DFT results

hexagonal MgAu2Ga2 [P63/mmc] was studied in r2SCAN, where its Au–Ga nearest-neighbor distance equals 2.58 Å and its Mg–Au nearest-neighbor distance equals 2.86 Å.

triclinic C19H20O4 [P1] was studied in r²SCAN+rVV10, where its C–H nearest-neighbor distance equals 1.08 Å, its C–O nearest-neighbor distance equals 1.20 Å and its shortest C–C distance equals 1.33 Å.

orthorhombic TbErSe2Br2 [Pmm2] was studied in r²SCAN+rVV10, where its Er–Br nearest-neighbor distance equals 2.78 Å, its Tb–Br nearest-neighbor distance equals 2.81 Å, its Er–Se nearest-neighbor distance equals 2.82 Å and its Tb–Se nearest-neighbor distance equals 2.82 Å.

Within r2SCAN, orthorhombic Y2PtSi3 [Imm2] is found to have a Pt–Si nearest-neighbor distance of 2.33 Å, a shortest Si–Si distance of 2.33 Å and an Y–Si nearest-neighbor distance of 3.07 Å.

triclinic C32H30N2O8 [P1] was studied in r²SCAN+rVV10, where its H–N nearest-neighbor distance equals 1.02 Å, its C–H nearest-neighbor distance equals 1.08 Å, its C–O nearest-neighbor distance equals 1.22 Å, its O–N nearest-neighbor distance equals 1.23 Å and its shortest C–C distance equals 1.36 Å.

Within r²SCAN+rVV10, orthorhombic K3NbSe4 [Pnma] is found to have a Nb–Se nearest-neighbor distance of 2.39 Å and a K–Se nearest-neighbor distance of 3.20 Å.

tetragonal TaVW6 [P4/mmm] was studied in r2SCAN, where its V–W nearest-neighbor distance equals 2.72 Å, its shortest W–W distance equals 2.72 Å and its Ta–W nearest-neighbor distance equals 2.75 Å.

tetragonal Mn6Ga2N [P4/mmm] was studied in r2SCAN, where its Mn–N nearest-neighbor distance equals 1.99 Å and its Mn–Ga nearest-neighbor distance equals 2.71 Å.

orthorhombic Ca6Ga2Sn [Immm] was studied in r2SCAN, where its shortest Ga–Ga distance equals 2.53 Å, its Ca–Ga nearest-neighbor distance equals 3.05 Å and its Ca–Sn nearest-neighbor distance equals 3.31 Å.

tetragonal LaFeCuSi2 [I-4m2] was studied in r2SCAN, where its Cu–Si nearest-neighbor distance equals 2.40 Å, its Fe–Si nearest-neighbor distance equals 2.40 Å and its La–Si nearest-neighbor distance equals 3.20 Å.

Within r2SCAN, monoclinic BaPd2Sn2 [C2/m] is found to have a Pd–Sn nearest-neighbor distance of 2.68 Å and a Ba–Pd nearest-neighbor distance of 3.33 Å.

orthorhombic Sc6TiRh5 [Cmmm] was studied in r2SCAN, where its Sc–Rh nearest-neighbor distance equals 2.74 Å and its Sc–Ti nearest-neighbor distance equals 2.86 Å.

Within r2SCAN, tetragonal MgIn [I41/amd] is found to have a Mg–In nearest-neighbor distance of 3.13 Å.

Within r2SCAN, monoclinic Ti2MoC2 [C2/m] is found to have a Mo–C nearest-neighbor distance of 2.05 Å and a Ti–C nearest-neighbor distance of 2.05 Å.

orthorhombic Y3Si2 [Immm] was studied in r2SCAN, where its shortest Si–Si distance equals 2.46 Å and its Y–Si nearest-neighbor distance equals 2.87 Å.

Within r2SCAN, Hf3ZrZnGa11 [P4mm] is found to have a shortest Ga–Ga distance of 2.79 Å, a Hf–Ga nearest-neighbor distance of 2.79 Å, a Hf–Zn nearest-neighbor distance of 2.79 Å and a Zr–Ga nearest-neighbor distance of 2.79 Å.